DFT results

GaSc₂AlB₂N₆ (space group No. 8) was studied in vdW-DF-cx, where its average electron effective mass equals 2.63 m0.
tantalum monoarsenide(100) surface (space group No. 109) (3.5 Å slab) was studied in HSE06 (remark: doubtful: the step to a band edge, which was taken from another method's bands, may not hold here), where its calculated smallest direct gap equals 0.458 eV.
Within PET-OMat-S (machine-learned potential), TiSnSe4 (space group P2/m) (remark: doubtful: it includes the strain energy of another functional's geometry) is found to have a formation energy per atom of -0.65 eV/atom.
A 2D sheet of W₂MoS₃Se₃ (space group No. 8) (1L) was studied in PBE0@PBE, where its calculated smallest direct gap equals 2.951 eV.